DFT results

At the r2SCAN level, Ti$_2$CH$_2$ (No. 164) shows a net magnetization of 0.0 μB/atom. According to r2SCAN+U, NaFeTc$_2$O$_6$ (No. 146) has a net magnetization of 0.5 μB/atom.